| Crystal | Space group | Method | Remark | Net moment [μB/atom] |
|---|---|---|---|---|
| Al₂FeGaMg₂O₈ | P222₁, orthorhombic | r2SCAN+U | - | 0.00 |
| NiO₂Pt | R-3m, rhombohedral | r²SCAN | - | 0.26 |
| AlBaLiTe₃ | Cmcm, orthorhombic | r²SCAN | - | 0.00 |
| B₄Be₅V₂ | Fmmm, orthorhombic | PBEsol | - | 0.00 |
| Er₂Ni₂Si₃ | Cmcm, orthorhombic | r²SCAN | 4f moments left out | 0.00 |
| CRe₂W₂ | P-3m1, trigonal | r²SCAN | - | 0.00 |
| B₅MoSc₂ | Cmcm, orthorhombic | r²SCAN | - | 0.00 |
| CdSiTe₄Zn | I-4, tetragonal | r²SCAN | - | 0.00 |
| Bi₂CdIr₂Th | P-4m2, tetragonal | r2SCAN+rVV10 | - | 0.00 |
| Cu₃O₂Tl | C2/m, monoclinic | r2SCAN+U | - | 0.00 |
| CuLi₂S₄V | Pma2, orthorhombic | r²SCAN | - | 0.00 |
| HfO₃Rb₂ | Cmcm, orthorhombic | r2SCAN0 | - | 0.00 |
| Ge₂Ni₃ | Pnma, orthorhombic | r²SCAN | - | 0.00 |
| NaHo2Te3 | P3m1 | r²SCAN | 4f moments left out | 0.00 |
| NiZnGa4 | P4/mmm | PBEsol | - | 0.00 |
| half-Heusler NiSnTi | F-43m, cubic | HSE06 | - | 0.00 |